Simulation summary

gaseous GeCl2I⁺, singlet, cation of: dichloroiodogermyl radical; ωB97X-D3(BJ); distance from central Ge to ligand Cl 2.051 angstrom; distance between Ge and I 2.368 angstrom; θ(Cl–Ge–Cl) 116 degrees; θ(Cl–Ge–I) 122 degrees
first intermediate in the aqueous cleavage of the Ge-Cl bond of Ge(OH)3-Cl by acid hydrolysis with H3O⁺, 3 further explicit waters, etchant at 1 mol/L, associative path; at this point: adduct; B3LYP-D4/C-PCM; length of the Ge–Cl bond to the leaving group 2.273 angstrom